DFT results

When ZrSe3 (P21/m, monoclinic) is calculated with r2SCAN+rVV10, the density ρ is 5.66 g cm⁻³, the E_hull (compound itself excluded from the hull) is -62 meV atom⁻¹ and the E_coh per atom is 4.76 eV per atom. When Li2CuTaSe4 (P-42m, tetragonal) (temperature: 300) is calculated with r2SCAN, the lattice thermal conductivity along the c axis at room temperature (BTE, r2SCAN) is 7.25 W m-1 K-1. We ran r2SCAN on Ta2FeNi4 (C2/m, monoclinic) and found that its E_form is -0.22 eV per atom. We ran HSE06 on Na2ZnPbSn4 (Cc, monoclinic) and found that its calculated band gap is 0.60 eV. When Ca4YN3 (R-3m, rhombohedral) is calculated with r2SCAN, the shear modulus is 21 GPa and the tensile modulus is 54 GPa. When Ta2BS2 (P-3m1, trigonal) is calculated with optB86b-vdW, the density ρ is 8.79 g cm⁻³, the E_hull (compound itself excluded from the hull) is 61 meV atom⁻¹ and the density of states at the Fermi level is 0.30 per eV per atom. We ran r2SCAN+rVV10 on MgCdSb4 (C2, monoclinic) and found that its cell volume per atom is 31.0 A^3/atom. When BaMg2Sb2 (P-3m1) (carriers: electrons) is calculated with PBEsol, with the gap widened to HSE06's, the electronic dielectric constant with a scissor shift to the HSE06 band gap is 9.6 and the static dielectric constant with the band gap corrected to the HSE06 value is 16.7.